Simulation summary

At the ωB97M-V/SMD//B3LYP-D4 with no outer waters level, aqueous [Ti(C3H2O4)2(OH)2]²⁻ (octahedral, singlet, ligand bound by 4 carboxyl O; ligand, in any protonation state: malonate) shows a lowest Wiberg bond order from Ti to the ligand's carboxyl O of 0.43, a highest Wiberg bond order from Ti to the ligand's carboxyl O of 0.52 and a Wiberg bond order from Ti to hydroxide of 0.97.